Calculated properties

Task: estimate the MACE-MPA-0+D3(BJ) (machine-learned potential) result for tetragonal O6 Sc1 Ta1 Zr1 (P4_2nm, tetragonal) (-1.2% (001) biaxial strain).
Answer: lowest Γ-point phonon frequency excluding acoustic modes (imaginary reported as negative) 58.76 1/cm

Task: estimate the PET-OMAD-S (machine-learned potential) result for trigonal Al3 Ru1 Ti2 (P3m1, trigonal).
Answer: lowest Γ-point phonon frequency excluding acoustic modes (imaginary reported as negative) 77.98 1/cm

Task: estimate the DFT-PBEsol result for cubic Ag1 Ca1 Ga1 La1 (F-43m, cubic) (using the CaLaCuGa cell parameters).
Answer: lowest Γ-point phonon frequency excluding acoustic modes (imaginary reported as negative) 85.10 1/cm

Task: estimate the DFT-PBEsol result for ScInC (R-3m).
Answer: lowest Γ-point phonon frequency excluding acoustic modes (imaginary reported as negative) 65.70 1/cm

Task: estimate the DFT-PBEsol result for Co2C (Pnnm) (+1.2% uniaxial strain along [100]).
Answer: lowest Γ-point phonon frequency excluding acoustic modes (imaginary reported as negative) 141.2 1/cm

Task: estimate the DFT-r2SCAN result for tetragonal As1 La1 O4 (I4_1/amd, tetragonal).
Answer: lowest Γ-point phonon frequency excluding acoustic modes (imaginary reported as negative) 88.53 1/cm, relative permittivity εr (electronic contribution, averaged over directions) 3.376, n∞ (orientational average) 1.837 and birefringence Δn (ne − no) 0.105

Q: What does DFT-r2SCAN give for monoclinic Ga1 In3 P2 Sb2 (Cm, monoclinic) (at 1 GPa)?
A: The lowest Γ-point phonon frequency excluding acoustic modes (imaginary reported as negative) is 34.70 1/cm.

Task: estimate the rVV10 result for Hg3Bi2I2 (P-1) (remark: doubtful: it relaxed to a cell whose proportions differ from the given one's by over 8%).
Answer: lowest Γ-point phonon frequency excluding acoustic modes (imaginary reported as negative) 11.19 1/cm

Task: estimate the DFT-PBEsol result for tetragonal Au5 Sc1 (P4/mmm, tetragonal).
Answer: lowest Γ-point phonon frequency excluding acoustic modes (imaginary reported as negative) 56.25 1/cm, phonon-limited basal-plane resistivity at room temperature 11.36 micro-ohm cm, ρc (phonon-limited, 300 K) 20.51 micro-ohm cm, e-ph coupling constant 0.344 and electron mean free path at room temperature 10.58 nm

Task: estimate the DFT-r2SCAN result for rhombohedral Al3 In1 S6 (R3, rhombohedral) (using the Sc3InS6 cell parameters).
Answer: lowest Γ-point phonon frequency excluding acoustic modes (imaginary reported as negative) 74.07 1/cm, relative permittivity εr (electronic contribution, averaged over directions) 7.305 and n∞ (orientational average) 2.703

Task: estimate the rVV10 result for monoclinic O3 Pd1 Te1 (P2_1/m, monoclinic) (+1% (001) biaxial strain).
Answer: lowest Γ-point phonon frequency excluding acoustic modes (imaginary reported as negative) 86.49 1/cm

Q: What does PET-OMat-S+D3(BJ) (machine-learned potential) give for LuYO4 (Cm)?
A: The lowest Γ-point phonon frequency excluding acoustic modes (imaginary reported as negative) is 121.6 1/cm, the κl,avg (300 K) is 13.38 W/m-K and the average lattice thermal conductivity of the isotopically pure crystal at room temperature is 13.38 W/m-K.